Simulation summary

Sn₃S₄Se₂, neutral Se vacancy defect in a sheet, 27 atoms per supercell / PBEsol / ionization potential: 5.75 eV
rhombohedral Hf₃N₄ in R3̄m, (112̄0)-oriented surface, 6.8-Å-thick slab / PBEsol / ionization potential: 3.89 eV
rhombohedral AlYCO in R3̄m, (112̄0)-oriented surface, 3.4-Å-thick slab / r²SCAN+D3(BJ)-ATM / ionization potential: 3.39 eV
BaCF in C2/m, (010) surface, 6.5 Å film / HISS / ionization potential: 5.16 eV
Ag2PdF4, (010) film, about 9 Å thick (on the ordered crystal's own axes), with Cl for the outermost F / r2SCAN / ionization potential: 6.14 eV
trigonal Ta₂SrO₆ in P3̄1m, (101̄1)-oriented surface, 10.4-Å-thick slab / LDA / ionization potential: 7.43 eV
tetragonal GaIn₄AsSb₄ in I4̄m2, (100)-oriented surface, 6.7-Å-thick slab / vdW-DF-cx / ionization potential: 4.51 eV
orthorhombic ZnMgO₂ in Pmma, (100)-oriented surface, 19.1-Å-thick slab / HSE12 / ionization potential: 6.36 eV